CaMn2O3 (space group Cmmm), on the lattice of CaCu2O3 by DFT-r2SCAN → mean distance to the closest neighbouring atom 1.991 Å, mean bond length between the Mn site and its 4 nearest neighbours 1.923 Å
Ge1 Ir5 (space group C2/m, #12) by DFT-PBEsol → average volume per atom 14 A^3/atom
Ba4PbSeI2 (space group P2/m) by PET-OMat-S+D3(BJ) (machine-learned potential) → polycrystalline shear modulus in the Voigt-Reuss-Hill approximation 10.42 GPa, Hill-averaged Young's modulus 26.65 GPa, Voigt-Reuss-Hill Poisson ratio ν_VRH 0.278, aggregate compressional wave velocity VP 2.541 km s⁻¹, transverse sound velocity vt of the polycrystalline aggregate 1.408 km s⁻¹, elastic Debye temperature θD 133.3 K
Br1 H3 Li1 N1 (space group P2₁, #4) by HSE06+D3 → electron effective mass 0.44 m0